A neutral Va_{Ta} center in Fe₄VTa in F4̄3m, No. 216 (periodic cell with 24 atoms) was studied in r2SCAN+rVV10 (remark: doubtful), where its electronic density of states near the Fermi level (within about 0.4 eV) equals 0.813 states/eV per atom, its spin polarization ratio near the Fermi energy equals -17.23 %, its net magnetic moment of the simulation cell (spin only) equals 24.43 Bohr magnetons and its highest spin moment of any atom equals 2.385 Bohr magnetons.
Bi substituting for Ca in CaCuSb in P63/mmc (1 in 8) was studied in hybrid DFT (HSE06), where its electronic density of states near the Fermi level (within about 0.4 eV) equals 0.191 states/eV per atom.